Computed values

Q: What does MACE-MPA-0 (machine-learned potential) give for Mg<sub>6</sub>ZnS<sub>7</sub> in #119?
A: The formation energy from the elements is -1.3 eV per atom.

Q: What does PBE give for CuPt-ordered InGaAs2 in R3m?
A: The formation energy from the elements is -0.3 eV per atom.

Task: estimate the PBEsol+D3(BJ) result for CdHg<sub>2</sub>ZnTe<sub>4</sub> in #25 (remark: doubtful: it includes the strain energy of another functional's geometry).
Answer: formation energy from the elements -0.2 eV per atom

Q: What does PBE give for NbSSe in R3m (remark: doubtful: it includes the strain energy of another functional's geometry)?
A: The formation energy from the elements is -1.0 eV per atom.

Task: estimate the PBEsol result for Pb2HfTiO6 in P4/mmm.
Answer: formation energy from the elements -2.5 eV per atom

Task: estimate the LAK result for Hf5ZrN6 in P-3m1 (remark: doubtful: it includes the strain energy of another functional's geometry).
Answer: formation energy from the elements -1.8 eV per atom

Task: estimate the optB88-vdW result for NaGaSSe in #160.
Answer: formation energy from the elements -0.3 eV per atom

Q: What does rev-vdW-DF2 give for SnSi<sub>4</sub>C<sub>5</sub> in #156 (remark: doubtful: it includes the strain energy of another functional's geometry)?
A: The formation energy from the elements is 0.1 eV per atom.

Task: estimate the PBE result for CsTe<sub>2</sub>O<sub>6</sub> in #227.
Answer: formation energy from the elements -1.1 eV per atom

Q: What does TPSS give for BiSbO<sub>4</sub> in #65 (remark: doubtful: it includes the strain energy of another functional's geometry)?
A: The formation energy from the elements is -1.3 eV per atom.

Task: estimate the PBE result for Cd<sub>3</sub>SSe<sub>2</sub> in #71.
Answer: formation energy from the elements -0.5 eV per atom

Q: What does SevenNet-l3i5 (machine-learned potential) give for InGa<sub>3</sub>Al<sub>2</sub>P<sub>6</sub> in #6?
A: The formation energy from the elements is -0.5 eV per atom.

Q: What does PET-OMAD-S (machine-learned potential) give for B6N5Sb in Amm2 (remark: doubtful: it includes the strain energy of another functional's geometry)?
A: The formation energy from the elements is -0.3 eV per atom.

Task: estimate the PBEsol result for In<sub>2</sub>HfWO<sub>7</sub> in #8.
Answer: formation energy from the elements -2.1 eV per atom

Task: estimate the PBE result for LiBiSe<sub>2</sub> in #99 (remark: doubtful: it includes the strain energy of another functional's geometry).
Answer: formation energy from the elements -0.6 eV per atom

Task: estimate the PBE result for Sc<sub>2</sub>InGaN<sub>4</sub> in #5.
Answer: formation energy from the elements -0.8 eV per atom

Q: What does PBEsol give for Sr2ZrHfO6 in Cm?
A: The formation energy from the elements is -3.4 eV per atom.

Q: What does LDA give for SrCaSn<sub>2</sub>O<sub>6</sub> in #123 (remark: doubtful: it includes the strain energy of another functional's geometry)?
A: The formation energy from the elements is -2.5 eV per atom.

Q: What does PET-OMat-S (machine-learned potential) give for B2NP in R3m?
A: The formation energy from the elements is -0.3 eV per atom.

Q: What does PET-OMat-S (machine-learned potential) give for ζ′-Ag<sub>2</sub>Ga?
A: The formation energy from the elements is -0.1 eV per atom.

Q: What does SevenNet-l3i5+D3(BJ) (machine-learned potential) give for MgGeO<sub>3</sub> in #12?
A: The formation energy from the elements is -2.1 eV per atom.
In the lab, MgGeO3 (phase not stated) shows a formation enthalpy of -1208.3 kJ/mol (298 K).

Task: estimate the SevenNet-l3i5+D3(BJ) (machine-learned potential) result for Ba<sub>2</sub>ZrTiO<sub>6</sub> in #225.
Answer: formation energy from the elements -3.3 eV per atom

Q: What does PBE give for Ta<sub>3</sub>Nb<sub>4</sub>P<sub>7</sub> in #12?
A: The formation energy from the elements is -0.6 eV per atom.

Task: estimate the PBE result for InGa<sub>5</sub>As<sub>5</sub>Sb in #156.
Answer: formation energy from the elements -0.3 eV per atom